DFT results

triclinic KPH in P1, triclinic (+1.5% uniaxial strain along [100]) was studied in DFT-PBEsol (remark: doubtful), where its hole eff. mass (directional harmonic avg.) equals 2.343 m_e.
rhombohedral BiIrF6 in R-3, rhombohedral was studied in MS-PBEl, where its hole eff. mass (directional harmonic avg.) equals 2.643 m_e.
Within r²SCAN+D3(BJ), HgI2 in Cmc21 (remark: doubtful) is found to have a hole eff. mass (directional harmonic avg.) of 0.900 m_e. When HgI2 (phase not stated) is measured, the hole mass is 1.03 m_e (single crystal, in the basal plane, 1.2 K, cyclotron resonance).
monoclinic C18H8N4O2 in C2/m, monoclinic was studied in DFT-r2SCAN (remark: doubtful), where its hole eff. mass (directional harmonic avg.) equals 1.877 m_e.
Within WC, orthorhombic Al5Sb3Te3 in Pmm2, orthorhombic is found to have a hole eff. mass (directional harmonic avg.) of 0.670 m_e.
Within r²SCAN+rVV10, hexagonal FeN3O3Br in P63mc, hexagonal (at 3 GPa) (remark: doubtful) is found to have a hole eff. mass (directional harmonic avg.) of 2.258 m_e.
Within DFT-r2SCAN, coesite (silicon dioxide) is found to have a hole eff. mass (directional harmonic avg.) of 3.488 m_e and a median energy of optical transitions of 14.35 eV.
Within DFT-r2SCAN, Cd2Zn2Se3Te in C2 (+1% biaxial strain in the (001) plane, other dimensions held) is found to have a hole eff. mass (directional harmonic avg.) of 0.238 m_e, a ΔE vs. the undeformed cell of 1.705 meV atom⁻¹ and an average in-plane normal stress (+ tensile, − compressive) of 1.170 GPa.
trigonal Sr2ZnH6 in P-3m1, trigonal was studied in DFT-r2SCAN, where its hole eff. mass (directional harmonic avg.) equals 0.407 m_e.
Within DFT (LDA), rhombohedral RbK2Cu3P2 in R-3m, rhombohedral (remark: doubtful) is found to have a hole eff. mass (directional harmonic avg.) of 0.853 m_e.
hexagonal InLiO2 in P63/mmc, hexagonal was studied in DFT-PBEsol (remark: doubtful), where its hole eff. mass (directional harmonic avg.) equals 1.766 m_e.
Within LAK, tetragonal Hf3ZrO8 in I-42m, tetragonal (+2% biaxial strain in the (001) plane, other dimensions held) (remark: doubtful) is found to have a hole eff. mass (directional harmonic avg.) of 1.465 m_e.
monoclinic KBrCl6 in C2/m, monoclinic was studied in DFT-r2SCAN (remark: doubtful), where its hole eff. mass (directional harmonic avg.) equals 1.501 m_e.
Within r²SCAN+rVV10, ZrHf3SSe7 in Cm is found to have a hole eff. mass (directional harmonic avg.) of 0.280 m_e.
α-SnS in Pnma (-0.8% biaxial strain in the (001) plane) was studied in DFT-PBEsol (remark: doubtful: it relaxed to a cell whose proportions differ from the given one's by over 8%), where its hole eff. mass (directional harmonic avg.) equals 0.233 m_e, its ΔE vs. the undeformed cell equals 0.561 meV atom⁻¹ and its average in-plane normal stress (+ tensile, − compressive) equals -0.446 GPa. In experiments on unstrained SnS (orthorhombic, Pnma), the hole mass is 0.95 m_e (density-of-states).
Within DFT (LDA), tetragonal Ta2Pt2AlIn in P-4m2, tetragonal (remark: doubtful) is found to have a hole eff. mass (directional harmonic avg.) of 0.184 m_e.